Task: estimate the DFT-LDA result for Rb2Ge2Cl3Br3 (P-4m2) (on the lattice of Cs2Ge2Cl3Br3).
Answer: calculated E$_g$ (direct) 0.485 eV

Q: What does WC give for Y2RhZn (P4/mmm) (+1.5% biaxial strain in the (001) plane)?
A: The atomic volume is 20.8 Å³/atom.

Task: estimate the HSE06@PBE result for liberite (Li$_2$BeSiO$_4$) (+0.75% uniaxial deformation along [010]).
Answer: calculated band gap E$_g$ 7.88 eV

Task: estimate the DFT (r2SCAN) result for La1 Nb1 O8 Si2 (I$\bar{4}$m2, #119) (remark: doubtful).
Answer: reciprocal of the direction-averaged inverse hole effective mass 1.282 m_0

Task: estimate the PET-MAD-S 1.6 (machine-learned potential) result for C2 Ta1 Ti1 (R3m, #160) (-2% equibiaxial strain in (0001)).
Answer: elastic strain energy 11.74 meV atom⁻¹ and mean in-plane normal stress in the tension-positive convention -7.154 GPa

Task: estimate the SevenNet-l3i5 (machine-learned potential) result for ordered Sn$_{0.375}$Si$_{0.625}$ (Pm, #6).
Answer: lowest optical phonon frequency at Γ (imaginary shown as negative) 62.16 1/cm

Q: What does DFT (PBEsol) give for Al2 Au1 In1 P4 (Pmm2, #25) (-0.8% uniaxial deformation along [010])?
A: The atomic volume is 21.5 Å³/atom.

Task: estimate the PBEsol+SOC result for ScTiO3 (Pm-3m) (at 4 GPa).
Answer: electronic density of states near the Fermi level (within about 0.2 eV) 0.500 states/eV per atom